Compound & Case & Theory & Remark & Standard deviation over samples of the formation energy at the most stable site (charge +1) [eV] & Standard deviation over samples of the formation energy at the most stable site (charge -1, counting only the hydride at -1) [eV] \\
\hline
interstitial H in amorphous In-Si-O with an In/Si atomic ratio of 5/1 & EF at the CBM, referenced to ½H2 & HSE06 (relaxed in HSE06) & a learned potential made the glass; not checked against measurements & 0.16 & 0.34 \\